Calculated properties

CaIr2RhAl4 (R-3m), (10-10) surface, 3.6 Å film by GGA-PBEsol (remark: doubtful) → density of electronic states g(E) within roughly 0.2 eV on either side of the Fermi level 0.440 states/eV per atom
TiSmGe (I4/mmm, #139) by PBEsol+SOC → density of electronic states g(E) within roughly 0.2 eV on either side of the Fermi level 3.273 states/eV per atom, maximum site-projected spin moment 5.466 μB, largest absolute orbital contribution to an atom's magnetic moment 1.817 μB
SnAu₃La₃Mg₂(010) surface (Amm2, #38), film 6.5 angstroms in thickness by HISS → density of electronic states g(E) within roughly 0.2 eV on either side of the Fermi level 0.841 states/eV per atom
TaNb2W2Mo (Cmmm) by HSE → density of electronic states g(E) within roughly 0.2 eV on either side of the Fermi level 0.617 states/eV per atom
CuTiGeSi(100) surface (P4/nmm, #129), film 9.0 angstroms in thickness by r²SCAN+rVV10 → density of electronic states g(E) within roughly 0.2 eV on either side of the Fermi level 0.618 states/eV per atom
Nb₃TaC₂N₂ (P6̄m2, #187) by GGA-PBEsol → density of electronic states g(E) within roughly 0.2 eV on either side of the Fermi level 0.405 states/eV per atom, isotropic shear modulus μ (Hill approximation) 170.9 GPa, Young's modulus (Voigt–Reuss–Hill average) 437.2 GPa, C11 591.6 GPa, C12 203.7 GPa, C13 183.3 GPa
Co₃IrRu, (010) thin film, roughly 7 angstroms thick, using the ordered phase's crystallographic axes, outermost cobalt atoms replaced by rhodium by HSE → density of electronic states g(E) within roughly 0.2 eV on either side of the Fermi level 0.664 states/eV per atom, spin polarization ratio near the Fermi energy -14.87 %, maximum site-projected spin moment 2.263 μB
SnAu₃Sb₂(100) surface (I4/mmm, #139), film 4.0 angstroms in thickness by HSE → density of electronic states g(E) within roughly 0.2 eV on either side of the Fermi level 0.356 states/eV per atom
W₂TaTi(010) surface (Imm2, #44), film 6.8 angstroms in thickness by vdW-DF2 → density of electronic states g(E) within roughly 0.2 eV on either side of the Fermi level 1.267 states/eV per atom
TaRuCo2 (I4/mmm), (100) surface, 3.7 Å film by HSE → density of electronic states g(E) within roughly 0.2 eV on either side of the Fermi level 0.625 states/eV per atom, spin polarization ratio near the Fermi energy 25.47 %, maximum site-projected spin moment 1.857 μB
Mg3Pd2In (P4/mmm), (110) surface, 4.4 Å film by HSE → density of electronic states g(E) within roughly 0.2 eV on either side of the Fermi level 0.538 states/eV per atom
Zn₂Rh₂Sr(100) surface (I4/mmm, #139), film 8.5 angstroms in thickness by HSE → density of electronic states g(E) within roughly 0.2 eV on either side of the Fermi level 0.384 states/eV per atom
Co₃W, (100) thin film, t_film ≈ 8 Å, surface ∥ parent {0001}_hex, Cu replacing the outermost Co by HISS → density of electronic states g(E) within roughly 0.2 eV on either side of the Fermi level 0.311 states/eV per atom
IrRuLa₄(010) surface (Cmmm, #65), film 14.2 angstroms in thickness by GGA-PBEsol → density of electronic states g(E) within roughly 0.2 eV on either side of the Fermi level 0.717 states/eV per atom
PtSbAs(001) surface (P2₁/c, #14), film 9.4 angstroms in thickness by LDA → density of electronic states g(E) within roughly 0.2 eV on either side of the Fermi level 0.385 states/eV per atom
Al₅TaTi₄ (P2/m, #10) by GGA-PBEsol → density of electronic states g(E) within roughly 0.2 eV on either side of the Fermi level 0.811 states/eV per atom, isotropic shear modulus μ (Hill approximation) 73.84 GPa, Young's modulus (Voigt–Reuss–Hill average) 186.2 GPa, ν (Hill average) 0.261, polycrystalline longitudinal sound velocity 6.558 km s⁻¹, speed of sound (shear waves, polycrystal) 3.731 km s⁻¹
Mg2AuAg (Fm-3m), (110) surface, 13.8 Å film by GGA-PBEsol → density of electronic states g(E) within roughly 0.2 eV on either side of the Fermi level 0.337 states/eV per atom
Rh₂TaHf₃ (P4/mmm, #123) by r²SCAN → density of electronic states g(E) within roughly 0.2 eV on either side of the Fermi level 0.605 states/eV per atom
WTa₃ (R3̄m, #166) by TM → density of electronic states g(E) within roughly 0.2 eV on either side of the Fermi level 1.037 states/eV per atom, mean Fermi velocity ⟨v_F⟩ 5.709 10⁵ m/s
GaRhSb(110) surface (F4̄3m, #216), film 6.5 angstroms in thickness by GGA-PBEsol → density of electronic states g(E) within roughly 0.2 eV on either side of the Fermi level 0.696 states/eV per atom
CoZrBC(100) surface (P4/nmm, #129), film 10.1 angstroms in thickness by HSE → density of electronic states g(E) within roughly 0.2 eV on either side of the Fermi level 0.256 states/eV per atom
RhNi4 (I4/mmm), (110) surface, 7.2 Å film by optPBE-vdW → density of electronic states g(E) within roughly 0.2 eV on either side of the Fermi level 1.713 states/eV per atom, spin polarization ratio near the Fermi energy -57.26 %, maximum site-projected spin moment 0.829 μB
Al₃CuNi₄(110) surface (P4/mmm, #123), film 8.1 angstroms in thickness by HSE → density of electronic states g(E) within roughly 0.2 eV on either side of the Fermi level 0.395 states/eV per atom
Ir₃Y(100) surface (C2/m, #12), film 8.6 angstroms in thickness by GGA-PBEsol → density of electronic states g(E) within roughly 0.2 eV on either side of the Fermi level 0.985 states/eV per atom
AgSr₂(101) surface (I4/mcm, #140), film 15.8 angstroms in thickness by WC (remark: doubtful) → density of electronic states g(E) within roughly 0.2 eV on either side of the Fermi level 0.777 states/eV per atom
ZnAgYLa(110) surface (F4̄3m, #216), film 15.5 angstroms in thickness by r²SCAN+SOC → density of electronic states g(E) within roughly 0.2 eV on either side of the Fermi level 0.840 states/eV per atom
Co₃Ti₂Y(110) surface (P4/mmm, #123), film 10.5 angstroms in thickness by optB86b-vdW → density of electronic states g(E) within roughly 0.2 eV on either side of the Fermi level 0.948 states/eV per atom
ZnPd₃Mg₂(110) surface (P4/mmm, #123), film 8.4 angstroms in thickness by GGA-PBEsol (remark: doubtful) → density of electronic states g(E) within roughly 0.2 eV on either side of the Fermi level 0.381 states/eV per atom
AuRu₄Sc₅(110) surface (P4/mmm, #123), film 6.8 angstroms in thickness by HSE → density of electronic states g(E) within roughly 0.2 eV on either side of the Fermi level 0.717 states/eV per atom
MoGe₂O₆(001) surface (C2/c, #15), film 7.9 angstroms in thickness by GGA-PBEsol → density of electronic states g(E) within roughly 0.2 eV on either side of the Fermi level 0.214 states/eV per atom, spin polarization ratio near the Fermi energy 94.63 %, maximum site-projected spin moment 0.506 μB
AuCaBa₂(112̄0) surface (R3m, #160), film 8.9 angstroms in thickness by GGA-PBEsol → density of electronic states g(E) within roughly 0.2 eV on either side of the Fermi level 1.177 states/eV per atom
CuBi₂O₄(100) surface (I4/mmm, #139), film 5.9 angstroms in thickness by GGA-PBEsol → density of electronic states g(E) within roughly 0.2 eV on either side of the Fermi level 0.341 states/eV per atom